Calculated properties

formula; case; theory; remark; result
V_O with added F near the a-HfO2/a-In2O3 interface; 1.0 Å into the a-HfO2 from interface 1; HSE06; "one site in one model; not checked against measurements"; Eb(F) at constant q = +1 (vs. free F atom, Eb > 0 means bound) 6.12 eV
V_O with added F near the a-Al2O3/a-InGaZn4O7 interface; 0.2 Å into the a-Al2O3 from interface 1; r2SCAN; "one site in one model; a nearby site is lower; a lower state of another sort isn't counted; not checked against measurements"; Eb(F) at constant q = +1 (vs. free F atom, Eb > 0 means bound) 6.27 eV
Si dangling bond (backed by three O) with added F near the interface of SiO2 on Si(001) (model 3); 3.6 Å into the a-SiO2 from interface 2; HISS; "one site in one model; the site was built around H, so may be tight; a lower structure may be missing; not checked against measurements"; "Eb(F) at constant q = 0 (vs. free F atom, Eb > 0 means bound) 7.09 eV; binding energy Eb with respect to a free F atom (EF at the Si VBM, Eb > 0 if bound) 6.82 eV; binding energy Eb with respect to a free F atom (EF at Si mid-gap, Eb > 0 if bound) 7.09 eV; binding energy relative to an isolated F atom with the Fermi level at the Si conduction band minimum (positive = bound) 7.09 eV"
C_O with an additional F near the a-SiO2/a-InGaZnO4 interface, model 2; 2.0 Å into the a-InGaZnO4 from interface 1; r2SCAN; "one site in one model; includes a wider rearrangement of the stack; not checked against measurements"; Eb(F) at constant q = +1 (vs. free F atom, Eb > 0 means bound) 4.12 eV
V_O with added F near the a-HfO2/a-InGaZnO4 interface; 6.3 Å into the a-InGaZnO4 from interface 1; HSE06; "one site in one model; includes a wider rearrangement of the stack; not checked against measurements"; energy gain on capture of a free F atom (positive if bound), Fermi level at the a-InGaZnO4 conduction band minimum 4.80 eV
an O vacancy with added F near the interface of amorphous HfO2 on amorphous InGaZn4O7; 0.2 Å into the amorphous HfO2 from interface 1; HSE06; "one site in one model; the defect moves or rebonds away from this site; a lower structure may be missing; not checked against measurements"; "Eb(F) at EF = EV of a-InGaZn4O7 (vs. free F atom, Eb > 0 means bound) 0.70 eV; energy gain on capture of a free F atom (positive if bound), Fermi level at the centre of the a-InGaZn4O7 gap 1.94 eV; energy gain on capture of a free F atom (positive if bound), Fermi level at the a-InGaZn4O7 conduction band minimum 3.17 eV"
Al_Ga-F complex near the a-Al2O3/a-InGaZnO4 interface; 2.2 Å into the a-InGaZnO4 from interface 1; r2SCAN; "one site in one model; an unsure charge correction; not checked against measurements"; "energy gain on capture of a free F atom (positive if bound), Fermi level at the centre of the a-InGaZnO4 gap 3.25 eV; energy gain on capture of a free F atom (positive if bound), Fermi level at the a-InGaZnO4 conduction band minimum 4.00 eV"
a Ga dangling bond (backed by three N) with added F near the interface of SiO2 on the polar faces of Al0.25Ga0.75N; 0.5 Å into the Al0.25Ga0.75N from interface 1, the metal face, (0001), of Al0.25Ga0.75N against SiO2; HISS; "one site in one model; the site was built around H, so may be tight; a lower structure may be missing; the passivant doesn't stay bonded at the defect; the defect moves or rebonds away from this site; not checked against measurements"; "Eb(F) at constant q = 0 (vs. free F atom, Eb > 0 means bound) 6.39 eV; Eb(F) at constant q = -1 (vs. free F atom, Eb > 0 means bound) 6.40 eV; F BE w.r.t. isolated atom (Fermi level at Al0.25Ga0.75N VB maximum, positive = bound) 2.77 eV; energy gain on capture of a neutral F atom from vacuum (Fermi level at the centre of the Al0.25Ga0.75N gap, positive if exothermic) 5.07 eV; E_bind(F) (isolated-atom reference, exothermic positive, EF = E_CBM of Al0.25Ga0.75N) 6.40 eV"
O vacancy near the Si4O5N2-on-Si(001) interface after F addition to the defect; 0.3 Å into the a-Si4O5N2 from interface 1; r2SCAN; "one site in one model; not checked against measurements"; "Eb(F) at constant q = 0 (vs. free F atom, Eb > 0 means bound) 4.64 eV; binding energy Eb with respect to a free F atom (EF at Si mid-gap, Eb > 0 if bound) 4.64 eV; binding energy relative to an isolated F atom with the Fermi level at the Si conduction band minimum (positive = bound) 4.76 eV"
V_O with added F near the a-Al2O3/a-In3GaZn2O8 interface; 0.4 Å into the a-Al2O3 from interface 2; HSE06; "one site in one model; a nearby site is lower; a lower state of another sort isn't counted; includes a wider rearrangement of the stack; a lower structure may be missing; not checked against measurements"; "Eb(F) at EF = EV of a-In3GaZn2O8 (vs. free F atom, Eb > 0 means bound) 2.97 eV; energy gain on capture of a free F atom (positive if bound), Fermi level at the centre of the a-In3GaZn2O8 gap 4.10 eV; energy gain on capture of a free F atom (positive if bound), Fermi level at the a-In3GaZn2O8 conduction band minimum 5.23 eV"
Si dangling bond with two Si back bonds and one O back bond near the Si(001)/Al2O3 interface after F addition; 0.6 Å deep in Si, interface 2, bottom Si(001)/Al2O3 interface; HISS; "one site in one model; the site was built around H, so may be tight; a lower structure may be missing; not checked against measurements"; "Eb(F) at constant q = 0 (vs. free F atom, Eb > 0 means bound) 6.19 eV; binding energy Eb with respect to a free F atom (EF at the Si VBM, Eb > 0 if bound) 5.78 eV; binding energy Eb with respect to a free F atom (EF at Si mid-gap, Eb > 0 if bound) 6.19 eV; binding energy relative to an isolated F atom with the Fermi level at the Si conduction band minimum (positive = bound) 5.56 eV"
complex of added fluorine and a trivalent carbon center (back-bonded to three Si) near the interface in Al2O3-covered 4H-SiC(0001); d = 1.0 Å into 4H-SiC, interface 2: Al2O3/C-face 4H-SiC(000-1); HISS; "one site in one model; the site was built around H, so may be tight; a lower structure may be missing; the passivant doesn't stay bonded at the defect; the defect moves or rebonds away from this site; not checked against measurements"; Eb(F) at constant q = -1 (vs. free F atom, Eb > 0 means bound) 4.86 eV
SiO2/Si0.75Ge0.25(110) interface with the Si0.75Ge0.25 strained to Si; Si dangling bond (backed by three Si, a centre of the Pb family) with added F near the interface, 0.8 Å from interface 2 on the Si0.75Ge0.25 side; r2SCAN; "one site in one model; the site was built around H, so may be tight; a lower structure may be missing; not checked against measurements"; "Eb(F) at constant q = 0 (vs. free F atom, Eb > 0 means bound) 5.51 eV; F BE w.r.t. isolated atom (Fermi level at Si0.75Ge0.25 VB maximum, positive = bound) 5.51 eV; energy gain on capture of a neutral F atom from vacuum (Fermi level at the centre of the Si0.75Ge0.25 gap, positive if exothermic) 5.51 eV; E_bind(F) (isolated-atom reference, exothermic positive, EF = E_CBM of Si0.75Ge0.25) 5.51 eV"
O vacancy with added F near the interface of amorphous HfO2 on monolayer MoS2; 1.1 Å into the a-HfO2 from interface 1; HISS; "one site in one model; the defect moves or rebonds away from this site; a lower structure may be missing; not checked against measurements"; "binding energy (positive if bound) relative to a free F atom (Fermi level at the VBM of monolayer MoS2) 3.07 eV; binding energy (positive if bound) relative to a free F atom (Fermi level at mid-gap of monolayer MoS2) 4.14 eV; binding energy (positive if bound) relative to a free F atom (Fermi level at the CBM of monolayer MoS2) 5.22 eV"
As dangling bond (backed by one Al, one Ga and one In) with added F near the interface of Al2O3 on As-terminated In0.5Ga0.5As(001); 1.1 Å inside the In0.5Ga0.5As from interface 1, where its top As-terminated (001) surface meets Al2O3; HISS; "one site in one model; the site was built around H, so may be tight; a lower structure may be missing; the passivant doesn't stay bonded at the defect; the defect moves or rebonds away from this site; not checked against measurements"; "Eb(F) at constant q = 0 (vs. free F atom, Eb > 0 means bound) 5.49 eV; Eb(F) at constant q = -1 (vs. free F atom, Eb > 0 means bound) 5.35 eV; F BE w.r.t. isolated atom (Fermi level at In0.5Ga0.5As VB maximum, positive = bound) 4.81 eV; energy gain on capture of a neutral F atom from vacuum (Fermi level at the centre of the In0.5Ga0.5As gap, positive if exothermic) 5.23 eV; E_bind(F) (isolated-atom reference, exothermic positive, EF = E_CBM of In0.5Ga0.5As) 5.42 eV"
near-interfacial Si DB (three back bonds to O) with added F in a stack of SiO2 on {0001}-oriented 4H-SiC; 4.6 Å into a-SiO2 from interface 1, SiO2/4H-SiC(0001) (Si face); HISS; "one site in one model; the site was built around H, so may be tight; a lower structure may be missing; not checked against measurements"; "Eb(F) at constant q = 0 (vs. free F atom, Eb > 0 means bound) 7.05 eV; BE vs. free F atom (EF at 4H-SiC VB edge, positive = bound) 4.64 eV; energy released on binding a free F atom with the Fermi level in the middle of the 4H-SiC band gap 6.47 eV; binding energy relative to an isolated F atom with the Fermi level at the conduction band minimum of 4H-SiC (positive = bound) 7.00 eV"
Ge dangling bond with two Ge back bonds and one O back bond near the Ge(001)/SiO2 interface after F addition; z = 0.6 Å into Ge, with z = 0 at interface 1; HSE06; "one site in one model; the site was built around H, so may be tight; a lower structure may be missing; not checked against measurements"; "Eb(F) at constant q = 0 (vs. free F atom, Eb > 0 means bound) 4.87 eV; binding energy Eb with respect to a free F atom (EF at the Ge VBM, Eb > 0 if bound) 4.74 eV; binding energy Eb with respect to a free F atom (EF at Ge mid-gap, Eb > 0 if bound) 4.57 eV; binding energy relative to an isolated F atom with the Fermi level at the Ge conduction band minimum (positive = bound) 4.24 eV"
F-decorated •Ge≡Ge_3 center in the near-interface region of a HfO2/Ge(001) stack; 0.6 Å deep in Ge, interface 2, bottom Ge(001)/HfO2 interface; HSE06; "one site in one model; the site was built around H, so may be tight; a lower structure may be missing; the passivant also bonds to other atoms; not checked against measurements"; "Eb(F) at constant q = 0 (vs. free F atom, Eb > 0 means bound) 4.84 eV; binding energy Eb with respect to a free F atom (EF at the Ge VBM, Eb > 0 if bound) 4.80 eV; binding energy Eb with respect to a free F atom (EF at Ge mid-gap, Eb > 0 if bound) 4.47 eV; binding energy relative to an isolated F atom with the Fermi level at the Ge conduction band minimum (positive = bound) 4.14 eV"
a Se vacancy with added F near the interface of amorphous HfO2 on monolayer WSe2; 1.6 Å into the monolayer WSe2 from interface 1; r²SCAN+rVV10; "one site in one model; not checked against measurements"; "Eb(F) at constant q = 0 (vs. free F atom, Eb > 0 means bound) 4.36 eV; binding energy (positive if bound) relative to a free F atom (Fermi level at the VBM of monolayer WSe2) 5.08 eV"
a Si dangling bond (backed by two Si and one Ge) with added F near the interface of HfO2/SiO2 on Si0.75Ge0.25(001) strained to Si; 0.5 Å into the Si0.75Ge0.25 from interface 1, the upper (001) face of Si0.75Ge0.25 against SiO2; HSE06; "one site in one model; the site was built around H, so may be tight; a lower structure may be missing; not checked against measurements"; "Eb(F) at constant q = 0 (vs. free F atom, Eb > 0 means bound) 5.69 eV; F BE w.r.t. isolated atom (Fermi level at Si0.75Ge0.25 VB maximum, positive = bound) 5.69 eV; energy gain on capture of a neutral F atom from vacuum (Fermi level at the centre of the Si0.75Ge0.25 gap, positive if exothermic) 5.69 eV; E_bind(F) (isolated-atom reference, exothermic positive, EF = E_CBM of Si0.75Ge0.25) 5.34 eV"
N vacancy with added F near the interface of SiO2 on the polar faces of GaN; interface 1 (SiO2 on Ga-polar GaN(0001)), 1.3 Å into the GaN; r2SCAN; "one site in one model; the defect moves or rebonds away from this site; includes a wider rearrangement of the stack; not checked against measurements"; "Eb(F) at constant q = 0 (vs. free F atom, Eb > 0 means bound) 4.67 eV; E_bind(F) (isolated-atom reference, exothermic positive, EF = E_CBM of GaN) 4.67 eV"
V_O with added F near the a-HfO2/a-In3GaZn2O8 interface; 0.5 Å into the a-In3GaZn2O8 from interface 1; r2SCAN; "one site in one model; not checked against measurements"; "Eb(F) at constant q = +1 (vs. free F atom, Eb > 0 means bound) 6.38 eV; energy gain on capture of a free F atom (positive if bound), Fermi level at the a-In3GaZn2O8 conduction band minimum 5.51 eV"
Ge dangling bond with two Ge back bonds and one O back bond near the Ge(001)/GeO2 interface after F addition; z = 0.8 Å into Ge, with z = 0 at interface 1; r2SCAN; "one site in one model; the site was built around H, so may be tight; a lower structure may be missing; not checked against measurements"; "Eb(F) at constant q = 0 (vs. free F atom, Eb > 0 means bound) 4.70 eV; binding energy Eb with respect to a free F atom (EF at the Ge VBM, Eb > 0 if bound) 4.70 eV; binding energy Eb with respect to a free F atom (EF at Ge mid-gap, Eb > 0 if bound) 4.62 eV; binding energy relative to an isolated F atom with the Fermi level at the Ge conduction band minimum (positive = bound) 4.49 eV"
an O vacancy with added F near the interface of amorphous Al2O3 on amorphous SiO2; 1.2 Å into the amorphous Al2O3 from interface 1; HISS; "one site in one model; a nearby site is lower; a lower state of another sort isn't counted; includes a wider rearrangement of the stack; a lower structure may be missing; not checked against measurements"; "Eb(F) at EF = EV of a-Al2O3 (vs. free F atom, Eb > 0 means bound) 2.96 eV; energy gain on capture of a free F atom (positive if bound), Fermi level at the centre of the a-Al2O3 gap 6.21 eV"
O vacancy with added F near the interface of La-doped HfO2/SiO2 on Si(001); 0.2 Å into the amorphous HfO2 from interface 2, the first interface of SiO2 with HfO2; r2SCAN; "one site in one model; not checked against measurements"; Eb(F) at constant q = +1 (vs. free F atom, Eb > 0 means bound) 6.56 eV
O vacancy–F complex near the amorphous Al2O3/bixbyite In2O3(001) interface; 1.2 Å into the a-Al2O3 from interface 1; HSE06; "one site in one model; a lower structure may be missing; not checked against measurements"; "fluorine binding energy relative to the gas-phase atom (Fermi level at the valence-band maximum of In2O3 in the bixbyite structure, positive if favourable) 2.87 eV; binding energy with respect to free atomic fluorine for a mid-gap Fermi level in bixbyite-type In2O3 (positive means favourable) 4.17 eV; E_bind(F) (isolated-atom reference, exothermic positive, EF = E_CBM of bixbyite In2O3) 5.47 eV"
N vacancy with added F near the interface of pseudomorphic Al0.25Ga0.75N on GaN(0001); interface 1 (Al0.25Ga0.75N on Ga-polar GaN(0001)), 1.6 Å into the GaN; HSE06; "one site in one model; not checked against measurements"; "Eb(F) at constant q = +2 (vs. free F atom, Eb > 0 means bound) 6.21 eV; Eb(F) at constant q = +1 (vs. free F atom, Eb > 0 means bound) 3.71 eV; Eb(F) at constant q = 0 (vs. free F atom, Eb > 0 means bound) 4.34 eV; F BE w.r.t. isolated atom (Fermi level at GaN VB maximum, positive = bound) 5.71 eV; energy gain on capture of a neutral F atom from vacuum (Fermi level at the centre of the GaN gap, positive if exothermic) 5.01 eV; E_bind(F) (isolated-atom reference, exothermic positive, EF = E_CBM of GaN) 4.28 eV"
a Si dangling bond (backed by three Si) with added F near the interface of HfO2 on Si(001); 0.6 Å into the Si from interface 1, the upper (001) face of Si against HfO2; HSE06; "one site in one model; the site was built around H, so may be tight; a lower structure may be missing; not checked against measurements"; "Eb(F) at constant q = 0 (vs. free F atom, Eb > 0 means bound) 5.33 eV; binding energy Eb with respect to a free F atom (EF at Si mid-gap, Eb > 0 if bound) 5.33 eV; binding energy relative to an isolated F atom with the Fermi level at the Si conduction band minimum (positive = bound) 5.05 eV"